DFT (r2SCAN) predicts that the neutral Cs vacancy (V<sub>Cs</sub>) in monoclinic CsHF in C2/m (supercell of 24 atoms) has a total spin moment per cell of 1 μB and a largest on-site spin moment of 0.081 μB.